formula  symmetry  case  functional  remark  result
ordered Mg$_{0.5}$Zn$_{0.5}$Se  Cm, no. 8  F atom occupying a Se lattice site (F$_{Se}$), on the 2a site, fractional coordinates 0.68, 0, 0.55  r2SCAN+rVV10 with HSE06 band edges  -  transition level (-1/+1) above E$_{v}$ 2.34 eV; transition level (-1/+1) below E$_{c}$ 0.66 eV
In2 Se4 Te1  I4/m, no. 87  In vacancy (V$_{In}$)  r2SCAN+rVV10 with HSE06 band edges  -  donor level (0/+1) above E$_{v}$ 0.16 eV; donor level (0/+1) below E$_{c}$ 1.89 eV; acceptor level (-1/0) above E$_{v}$ 0.43 eV; acceptor level (-1/0) below E$_{c}$ 1.62 eV
In2 O5 Sn1  Cmcm, no. 63  H interstitial defect (H$_{i}$)  r2SCAN with HSE06 band edges  -  donor level (0/+1) above E$_{v}$ 2.89 eV; donor level (0/+1) below E$_{c}$ 0.03 eV
WO3  P-421m  O and W on each other's sites, charge: 0  r2SCAN  ends as another defect, in which an exchanged atom lies far from the site that it was given  E$_{f}$ (close antisite pair) 9.76 eV
Mg1 Mo1 O6 Te1  P2$_{1}$2$_{1}$2, no. 18  (001) face, 2 O termination above Mo, from the bulk band edges  HSE06  -  ionization potential (IP) 8.77 eV
beta-GaSe  P6$_{3}$/mmc, no. 194  N atom occupying a Se lattice site (N$_{Se}$)  HSE06  -  acceptor level (-1/0) above E$_{v}$ 0.24 eV; acceptor level (-1/0) below E$_{c}$ 1.64 eV
X1 phase Y$_{2}$SiO$_{5}$  -  C atom occupying an O lattice site (C$_{O}$), Wyck. 4e, frac. coords [0.29, 0.07, 0.34]  r2SCAN with HSE06 band edges  -  transition level (+3/+4) above E$_{v}$ 2.38 eV; transition level (+3/+4) below E$_{c}$ 4.14 eV; double acceptor level (-2/-1) above E$_{v}$ 4.05 eV; double acceptor level (-2/-1) below E$_{c}$ 2.47 eV
Au1 Ca6 In2  P4$_{2}$/mnm, no. 136  migration of the Ca interstitial, path: the easiest  r2SCAN on a learned potential's paths  -  migration energy barrier 0.05 eV